Computed values

r2SCAN predicts that a substitutional P impurity at the Si site in orthorhombic disilicon dinitride oxide (Si₂N₂O) (Cmc2₁, orthorhombic) (net spin 0 μB at charge -1 and 1 μB at charge -2) (remark: it has rearranged away from the named sites; one charge is never the lowest (negative U); this method missed its lab check) has a transition level above valence band (-1/-2) of 5.56 eV and a transition level below conduction band (-1/-2) of 0.07 eV.
r2SCAN predicts that the substitutionally Ni-doped Σ5 (210)[001] symmetric tilt GB in fcc Cu (one Ni atom per 0.14 nm² of boundary, pulled along its normal at 0 K with the lateral lattice held, 30-site bicrystal 3.6 Å across at its narrowest with boundaries 12 Å apart, strain counted from the clean bicrystal's length) (remark: the boundary hardly binds this guest, so it's unlikely to reach this coverage; not fully relaxed) has a radius of the largest void, to the nearest nucleus (at 18% strain) of 2.8 Å and a largest lateral slip between neighbouring atoms (at 18% strain) of 1.1 Å.
transition-state theory on rev-vdW-DF2//r2SCAN+rVV10 predicts that the reaction O-Cu(dmap)* + H2O → O-Cu(OH)* + Hdmap (co-reactant's ligand exchange; following O-H* + Cu(dmap)2 → O-Cu(dmap)* + Hdmap; the grafted Cu is bonded to one O and one OH of the surface; dmap = 1-dimethylamino-2-propoxo) on α-cristobalite SiO₂(101) terminated by 4.9 non-geminal single silanol groups per nm² (1.63 nm² cell) (remark: r2SCAN+rVV10 missed its lab check on barriers; the products lie above the transition state; the reference surface relaxed to a lower form) has a log10 of the rate of crossing the barrier in s⁻¹ (from the gas at 1 Torr, per free site, 100 °C) of -1.2, a log10 of the rate of crossing the barrier in s⁻¹ (from the gas at 1 Torr, per free site, 200 °C) of -0.5, a log10 of the rate of crossing the barrier in s⁻¹ (from the gas at 1 Torr, per free site, 300 °C) of -0.1, a log10 of the rate of crossing the barrier in s⁻¹ (from the gas at 1 Torr, per free site, 400 °C) of 0.2, a log10 of the rate constant of crossing the barrier in s⁻¹ (from the adsorbed state, 100 °C) of 1.4 and a log10 of the rate constant of crossing the barrier in s⁻¹ (from the adsorbed state, 200 °C) of 3.8.
RPBE on rescaled r2SCAN geometries gives the Mo_Al-N_i pair in cubic aluminum (Al) (Fm3̄m, cubic) (108-site supercell) (remark: not checked against measurements; the interaction reaches far, so further shells and periodic images may matter; may not be converged with the k-mesh) a binding energy (of the most stable configuration found, positive if they attract) of 0.097 eV.
rev-vdW-DF2 predicts that the band of the bend of OH bonded to two Al (mixed with the Si-O stretch of O bonded to two Al and Si; the 2nd highest in wavenumber of 3 such; one mode per cell) at the reacting site before the step O-SiMe3* + Al2Me6 → O-Al2Me5* + SiMe4 (earlier: SiMe3(NMe2) binds at O-H and loses NMe2 as HNMe2) on hydroxylated α-Al2O3(0001), with 15.3 bridging OH per nm² (1.4 nm² cell) (remark: such values missed their lab check in r2SCAN+rVV10) has a harmonic wavenumber of 879 cm-1.
HSE06 ΔSCF on r2SCAN geometries gives an O atom (neighbours Ga at 1.85 Å (which has 4 O), In at 2.22 Å (6 O), In at 2.33 Å (6 O), In at 2.38 Å (6 O)) in amorphous In-Ga-O with In:Ga = 2:1 (defect-free, quenched sample 7) (remark: not checked against measurements; a learned potential made the glass) a core-level O 1s binding-energy shift (relative to its element's mean in the defect-free film) of 0.56 eV.
HSE06 predicts that a substitutional Li atom in diamond (carbon) (charge +1, spin 1, about C3v symmetry, nucleus: C with 4 C at 1.47 to 1.55 Å, 1.47 Å from the atom with the most spin, mean of 6 alike) (remark: may be spin-contaminated) has an isotropic ¹³C hyperfine coupling a of -9.03 MHz, an axial ¹³C hyperfine coupling b (A∥ = a + 2b) of 1.24 MHz, a net spin on the atom (in its Voronoi cell) of 0.006 electrons, a net s spin on the atom (in its PAW sphere) of -0.003 electrons and a net p spin on the atom (in its PAW sphere) of -0.004 electrons.
r2SCAN-D4//ωB97X-D3(BJ) predicts that the gas-phase abstraction IrH(CO)4 + O → Ir(CO)4 + OH (remark: the same calculation in ωB97M-V missed its lab check on transition metals' reaction enthalpies; strong spin-orbit coupling is left out) has a reaction enthalpy at 298 K of -141.9 kJ/mol.
transition-state theory with Eckart tunneling on r2SCAN-D4//ωB97X-D3(BJ) predicts that the vapor-phase oxidative addition (OA) step Pt(CH₃)₂ + PH₃ → PtH(CH₃)₂(PH₂) (remark: the same calculation in ωB97M-V missed its lab check on rates; a lower saddle may exist; needs a change of spin, so may be far slower; may be far slower at low pressure; the pair may be trapped as a complex; a path in another spin may be far faster; strong spin-orbit coupling is left out) has a log10 of the rate constant in cm³ molecule⁻¹ s⁻¹ (100 °C, triplet path, high-pressure limit) of -25.1, a log10 of the rate constant in cm³ molecule⁻¹ s⁻¹ (200 °C, triplet path, high-pressure limit) of -22.3, a log10 of the rate constant in cm³ molecule⁻¹ s⁻¹ (300 °C, triplet path, high-pressure limit) of -20.4 and a log10 of the rate constant in cm³ molecule⁻¹ s⁻¹ (400 °C, triplet path, high-pressure limit) of -19.1.
optB88-vdW//rev-vdW-DF2 predicts that CH₃C(O)CC(CH₃)O* → CH₃CCC(CH₃)O* + O* on Co/Si-terminated CoSi₂(110) (remark: not checked against measurements; the surface itself rearranges) has a reaction energy (each species adsorbed separately) of -1.01 eV.
PBEsol ΔSCF on r2SCAN+rVV10 geometries gives an F atom (bonded to P of the surface; one of 2 alike) of reacted NF3 (split into N (on In and P), 2 × F (on P) and F (on In)) on clean InP(110) (coverage 0.68 per nm²) (remark: not checked against measurements; other products may be lower) a core-level F 1s binding-energy shift (relative to F bonded to N in gaseous NF3) of -3.90 eV.
r2SCAN+rVV10 gives HfO₂ (polar orthorhombic Pca2₁) doped with Ca on 6.25% of the cation sublattice and charge-balanced by vacancies on 3.12% of O sites ((001) film at 0% biaxial strain, one quasi-random Hf30Ca2O62 cell, uniform polarization reversal with oxygen crossing the cation planes, through Pbcm) (remark: this method missed its lab check; real films switch at far lower fields) an intrinsic coercive field from the path's steepest slope (forward) of 19.3 MV/cm and an intrinsic coercive field from the path's steepest slope (backward) of 19.2 MV/cm.
r2SCAN predicts that the 15 O atoms (those within 4 Å of the defect) at an O vacancy holding one H (charge -1; as H on metal; the missing O was bonded to 1 In and 2 Zn; nearest metals Zn at 1.8 Å, Zn at 2.0 Å, In at 2.1 Å, In at 3.3 Å and Ga at 3.4 Å) in amorphous InGaZnO_x (In/Ga/Zn molar ratio 3/1/2) (remark: not checked against measurements; a learned potential made the glass; it may ionize in a larger cell; metals trap two of the electrons, and in HSE06 such forms are almost never as stable as charge +1; without the cell's charged background, about 0.2 eV higher per unit of positive charge) has a mean initial-state O 1s binding-energy shift (relative to the same atoms without the defect) of -0.10 eV.
rev-vdW-DF2 gives SiCl₃* → SiCl₂* + Cl* on Si/Ti-terminated Ti₅Si₃(0001) (remark: this method missed its lab check; the program warned about an electronic state; the barrier may be too low, as DFT didn't follow the whole path) an activation barrier from the adsorbed reactant of 0.63 eV.
ωB97X-D3(BJ) gives the post-reactive complex in the gas-phase abstraction reaction of O atoms with Ga(C₂H₅)₃ to give Ga(C₂H₄)(C₂H₅)₂ and OH (triplet) an entropy at 298 K and 1 bar relative to the separated reactants of -98.7 J/(mol K), a Ga-O distance (additional bond between the two reactants) of 1.82 Å, a Ga-O Mayer bond order (additional bond between the two reactants) of 1.09, a total Hirshfeld charge on the first reactant's atoms of 0.43 e and a net spin population on the first reactant's atoms of 1.97.
rev-vdW-DF2 predicts that the band of the Al-O stretch of OH bonded to Al (mixed with the bend of OH bonded to Al; motion of the slab's own bonds; 4 modes per cell) at the reacting site before the step O-H* + MoO2Cl2 → O-MoO2Cl* + HCl on (101̄0) surface of AlN with one OH group bonded to each outermost aluminum and one hydrogen atom to each outermost nitrogen (0.9 nm² cell) (remark: not checked against measurements) has an infrared intensity (per cell, field normal to the surface) of 210 km/mol.
r2SCAN predicts that palladium in place of an titanium atom in amorphous TiB₂ (mean over sites) (remark: not checked against measurements; a learned potential made the glass; some hops end in hardly any well; sites were chosen for an easy hop of the host's atom) has a barrier to hop into a neighbouring Ti vacancy of 0.83 eV.
optB86b-vdW on r2SCAN geometries predicts that a substitutional Ca impurity at the Al site in cubic intermetallic ScAl (Pm3̄m, cubic) (rich limits set by the pure elements or spontaneous vacancies, ignoring other compounds) (remark: not checked against measurements) has a solution energy (Sc-rich, Ca from bulk Ca) of 1.08 eV and a solution energy (Al-rich, Ca from bulk Ca) of 2.03 eV.
optB88-vdW//rev-vdW-DF2 predicts that cyclo[CH₂CH₂CHCHCH]* → CpH* + H* on Ir(100) (remark: not checked against measurements) has a reaction energy (each species adsorbed separately) of -0.76 eV.
PBEsol + Kubo-Greenwood gives antisite disorder in CoSi (P213) (long-range order parameter 0.90, where 1 is ordered and 0 random, begun with parallel moments, atoms at rest, averaged over directions) (remark: not checked against measurements; unreliable and perhaps mostly an artifact, as the method gives even the perfect crystal a sizable resistivity; the host has few or slow carriers, so it may be off severalfold) a residual resistivity of one spin channel alone (spin parallel to the starting moments) of 740 μΩ cm and a residual resistivity of one spin channel alone (spin antiparallel to the starting moments) of 650 μΩ cm.
HSE06 predicts that a substitutional Ag impurity at the Hf site in monoclinic hafnium oxide (P2₁/c, monoclinic) (charge -2, spin 1/2, about C1 symmetry, nucleus: O with 4 Hf at 2.10 to 2.27 Å, 4.47 Å from the atom with the most spin) has an isotropic ¹⁷O hyperfine coupling a of -4.93 MHz, an axial ¹⁷O hyperfine coupling b (A∥ = a + 2b) of -2.18 MHz, a quadrupole coupling eQVzz/h of ¹⁷O of -0.68 MHz, a field-gradient asymmetry η of 0.39, a net spin on the atom (in its Voronoi cell) of 0.012 electrons and a net s spin on the atom (in its PAW sphere) of 0.001 electrons.
HSE06 gives a near-interface V_O–F defect in the a-SiO₂/β-Ga₂O₃(2̄01) stack (1.0 Å into the β-Ga2O3 from interface 1) (remark: one site in one model; not checked against measurements) a passivation reaction energy (negative if exothermic) exchanging atoms with F2 molecules (Fermi level at mid-gap of β-Ga2O3) of -4.88 eV and a passivation reaction energy (negative if exothermic) from HF, releasing 1/2 H2 (Fermi level at mid-gap of β-Ga2O3) of -1.98 eV.
r2SCAN+rVV10 gives Zr adatom on a free-standing 1T-HfS₂ monolayer containing a single top-layer S vacancy (where it lands from above) a Bader charge of Zr of 0.91 e, a Hirshfeld moment of Zr of 0.00 μB, a net spin moment of 0.0 μB, a shortest Zr-S distance of 2.47 Å and a shortest Zr-Hf distance of 2.98 Å.
ωB97M-V/SMD//B3LYP-D4 predicts that the aqueous cleavage of the Ta-N bond of TaO(OH)2-NHTaO(OH)2 (a cluster model of the oxidised surface of a nitride of Ta) by HCl (3 further explicit waters, etchant at 1 mol/L, its parts already together, a path on which the metal first binds the new group) (remark: this method missed its lab check; includes the metal's uptake of water; the metal may hold too few waters; forms with a further bridge, which can be much lower, were left out) has an electronic energy of the reactant complex relative to the separated reactants of -201.4 kJ/mol, an electronic energy of the first transition state relative to the separated reactants (Ta-Cl forms) of -186.8 kJ/mol, an electronic energy of the intermediate relative to the separated reactants (with the bond whole and a new group other than water on the metal) of -218.1 kJ/mol, an electronic energy of the second transition state relative to the separated reactants (Ta-N breaks and H transfer) of -161.7 kJ/mol and an electronic energy of the product complex relative to the separated reactants of -252.9 kJ/mol.
r2SCAN+rVV10 predicts that ZrO₂ + 6.25 at.% Ca + 6.25 at.% Mo (cation basis), orthorhombic Pbca, antipolar (stress-free, one quasi-random Zr28Ca2Mo2O64 cell) has a mean Bader charge of Ca of 1.59 e, a mean Bader charge of Zr of 2.69 e, a mean Bader charge of Mo of 2.86 e and a mean Bader charge of O of -1.31 e.
HSE06 predicts that a complex of a substitutional F impurity at the O site and a substitutional N impurity at the O site in zircon-type hafnium silicate (charge +1, spin 1/2, about Cs symmetry, nucleus: O with 1 Si at 1.63 Å and 2 Hf at 2.10 to 2.32 Å, 2.96 Å from the atom with the most spin, mean of 2 alike) has an isotropic ¹⁷O hyperfine coupling a of -3.97 MHz, an axial ¹⁷O hyperfine coupling b (A∥ = a + 2b) of -2.15 MHz, a quadrupole coupling eQVzz/h of ¹⁷O of -2.97 MHz, a field-gradient asymmetry η of 0.83, a net spin on the atom (in its Voronoi cell) of 0.012 electrons and a net s spin on the atom (in its PAW sphere) of 0.001 electrons.
r2SCAN gives an O atom (bonded to 4 Zn; 3.54 Å from the defect) at an O vacancy with one H 2.5 Å away (charge -1; as H on metal; the missing O was bonded to 1 In and 3 Zn; the metals nearest to the vacant site are Zn at 1.5 Å, Zn at 1.7 Å, In at 2.1 Å, Zn at 2.1 Å and Zn at 3.1 Å) in amorphous In-Zn-O with In:Zn = 1:3 (remark: not checked against measurements; a learned potential made the glass; it may ionize in a larger cell; metals trap two of the electrons, and in HSE06 such forms are almost never as stable as charge +1; without the cell's charged background, about 0.2 eV higher per unit of positive charge; with the core hole its sign may differ) an initial-state O 1s binding-energy shift (relative to its element's mean in the defect-free film) of -0.13 eV and an initial-state O 1s binding-energy shift (relative to the same atom without the defect) of -0.16 eV.
HISS predicts that a substitutional Rh impurity at the Hf site in HZO (HfZrO₄) (Pc, monoclinic) (net spin 0 μB at charge -1 and 1 μB at charge -2) (remark: such values missed their lab check) has a relaxation energy (charge -1, from the geometry of charge -2) of 1.52 eV, a Huang Rhys factor (charge -1, from the geometry of charge -2) of 35, an effective phonon energy (charge -1, along the -1/-2 configuration coordinate) of 40 meV, a relaxation energy (charge -2, from the geometry of charge -1) of 1.66 eV, a Huang Rhys factor (charge -2, from the geometry of charge -1) of 45 and an effective phonon energy (charge -2, along the -1/-2 configuration coordinate) of 33 meV.
r2SCAN + transition-state theory with a kT/h prefactor gives a regular Si-N bond near the nitrided SiO₂/4H-SiC interface on the polar faces (1.6 Å into the amorphous SiO2 from interface 1, the Si face, (0001), of 4H-SiC against nitrided SiO2, total charge 0, reaction: Si-N + HF → Si-F + H-N) (remark: one path at one site in one model; may include a change elsewhere in the stack; not checked against measurements) a log10 of the zero-point-corrected forward rate per second (at 125 °C) of -0.9, a log10 of the zero-point-corrected forward rate per second (at 400 °C) of 5.0, a log10 of the zero-point-corrected reverse rate per second (at 125 °C) of -1.9 and a log10 of the zero-point-corrected reverse rate per second (at 400 °C) of 4.4.
rev-vdW-DF2 predicts that the reaction MoCpN* + H* → MoN* + CpH* on Mo/N-terminated β-Mo2N(001) (remark: this method missed its lab check; only an estimate, as no saddle converged) has an activation barrier from the separately adsorbed reactants of 2.71 eV.
binary-encounter-Bethe (BEB) theory on G0W0 levels//ωB97X-D3(BJ) predicts that gaseous SiH3OO (name: silylperoxyl radical) (remark: not checked against measurements) has an electron energy at the peak of the ionization cross section of 82 eV.
r2SCAN predicts that Reᵢ diffusion in tetragonal titanium tantalum nitride TiTaN₂ (I4₁/amd, tetragonal) (an ordered alloy) has a Bader charge of Re (at the transition state) of 0.16 e, a magnetic moment of Re (at the transition state) of 0 μB, a relaxation volume (at the transition state) of 24.6 Å³, a shortest Re-N distance (at the transition state) of 1.95 Å, a shortest Re-Ti distance (at the transition state) of 2.11 Å and a shortest Re-Ta distance (at the transition state) of 2.46 Å.